[ωB97M-V//ωB97X-D3(BJ)] gaseous MoOCl(OtBu)⁻, anion of: (tert-butoxo)chlorooxomolybdenum: ground-state spin multiplicity = 2